{"compound": "SrCaO4", "space_group": "C2", "method": "RPA@r²SCAN", "heat of formation [eV/atom]": -2.17}
{"compound": "NbFe2Co8", "space_group": "C2/m", "method": "HSE06 hybrid DFT", "remark": "doubtful: it includes the strain energy of another functional's geometry", "heat of formation [eV/atom]": -0.01}
{"compound": "Sn2PbSr3O9", "space_group": "P-3m1", "method": "r2SCAN meta-GGA", "heat of formation [eV/atom]": -2.26}
{"compound": "CsNa2AgO2", "space_group": "I4/mmm", "method": "MACE-MPA-0 (machine-learned potential)", "heat of formation [eV/atom]": -1.07}
{"compound": "SrLaRu2Ge2", "space_group": "P4mm", "method": "DFT-LDA", "heat of formation [eV/atom]": -0.59}
{"compound": "MoWO6", "space_group": "R3m", "method": "DFT-LDA", "remark": "doubtful: it includes the strain energy of another functional's geometry", "heat of formation [eV/atom]": -2.37}
{"compound": "Co2CaBaO8", "space_group": "C2", "method": "r2SCAN meta-GGA", "heat of formation [eV/atom]": -1.61}
{"compound": "AlRhU", "space_group": "P-62m", "method": "r2SCAN meta-GGA", "remark": "doubtful", "heat of formation [eV/atom]": -0.69}
{"compound": "cadmium carbodiimide", "space_group": "P63/mmc", "method": "PET-OMat-S (machine-learned potential)", "heat of formation [eV/atom]": -0.01}
{"compound": "PbIn4Au2", "space_group": "I4mm", "method": "PET-OMAD-S (machine-learned potential)", "heat of formation [eV/atom]": -0.07}
{"compound": "InNi4La2Si3", "space_group": "P-4m2", "method": "HSE06 hybrid DFT", "remark": "doubtful: it includes the strain energy of another functional's geometry", "heat of formation [eV/atom]": -0.68}
{"compound": "Bi5Sc10Sb3Te2", "space_group": "Amm2", "method": "MACE-MPA-0 (machine-learned potential)", "heat of formation [eV/atom]": -0.85}
{"compound": "MgSrS2O8", "space_group": "R-3", "method": "r2SCAN meta-GGA", "heat of formation [eV/atom]": -2.30}
{"compound": "AuIrS4", "space_group": "P2/m", "method": "GGA-PBEsol", "heat of formation [eV/atom]": -0.33}
{"compound": "AuMgSrSi2", "space_group": "I-4m2", "method": "MACE-MPA-0 (machine-learned potential)", "heat of formation [eV/atom]": -0.48}
{"compound": "Ag2Au5V", "space_group": "I4/mmm", "method": "PET-OMat-S (machine-learned potential)", "heat of formation [eV/atom]": -0.02}